DFT results

With DFT (r2SCAN), we obtain for ScPd4Au3 (I4/mmm) a shear modulus of 47 GPa and a Young modulus of 129 GPa.
Calculations on HfTa2 (P6_3/mmc, #194) with DFT (r2SCAN) yield an enthalpy of formation of 0.06 eV atom⁻¹.
With RPBE, we obtain for FeSi-type CoSi (remark: +0.86 eV on another face) a difference in energy of adsorption (N minus O) at the GGA-RPBE level of 0.429 eV.
Calculations on Ta5Mo (P4/mmm) with DFT (r2SCAN) yield a density of 15.78 g/cm3, an E_compound − E_competing phases of 17 meV/atom, an energy of cohesion of 7.59 eV atom⁻¹ and a DOS(EF) of 1.05 per eV per atom.
Calculations on Zn2MnTa2O8 (C2/c) with a search for hops corrected in HSE06 (with a learned potential, which alone relaxed some or all structures) yield a HSE06 3D percolation barrier for interstitial H migration of 0.967 eV.
Calculations on the (100) surface plane of Sc5Sb2Te2 (Cmce, #64) with the study of adsorption in BEEF-vdW (on RPBE's structures) yield a BEEF-vdW error estimate for E_ads(O) of 0.56 eV.
With hybrid DFT (HSE06), we obtain for Li6Ba2Mg (C2/m, #12) a theoretical Eg of 0.00 eV.
Calculations on double perovskite Ca3ReO6 with DFT (r2SCAN) yield a density of 5.23 g/cm3, an E_compound − E_competing phases of 6 meV/atom and an energy of cohesion of 5.84 eV atom⁻¹.
Calculations on K3Tb(PO4)2 (P-3m1, #164) with DFT (r2SCAN) yield a density of 3.67 g/cm3 and an E_compound − E_competing phases of 28 meV/atom.
With DFT (r2SCAN), we obtain for Nd3Ni2Sn7 (Cmmm) a cell volume per atom of 24.0 Å³ per atom.
With r2SCANh, we obtain for Ag8Zn15Ga8SnS32 (I-4, #82) a cell volume per atom of 20.9 Å³ per atom.
With DFT (r2SCAN), we obtain for the (21-30) surface of Ti2Be3Zn (P63/mmc) a γ_surf of 2.45 J/m2.
With DFT (r2SCAN), we obtain for CaMg8 (I4/mmm, #139) an incompressibility of 35 GPa.
With DFT (r2SCAN), we obtain for TbRhAs (Pnma) a shear modulus of 67 GPa and a Young modulus of 173 GPa.
Calculations on Zr5BN4 (Cmcm) with DFT (r2SCAN) yield a shear modulus of 146 GPa and a Young modulus of 363 GPa.
Calculations on ZrMoGe (Pnma, #62) with DFT (r2SCAN) yield an equilibrium crystal shape (ECS) elongation of 1.06, an equilibrium morphology flatness of 1, a Wulff area fraction of the main facet family of 27.6 %, a mean surface energy of the equilibrium morphology of 2.11 J/m2, a nanoparticle formation energy (size 5 nm) of -0.358 eV atom⁻¹ and a sphericity (Wulff construction) of 0.95.